DFT results

Q: What does DFT (LDA) give for a nanosheet of CoTeS (P3m1) (1 layer) (remark: doubtful)?
A: The work function Φ is 4.59 eV.

Task: estimate the SG4 result for the Hf6Sn2Ge (10-10) surface (P-62m) (19.6 Å film).
Answer: work function Φ 3.94 eV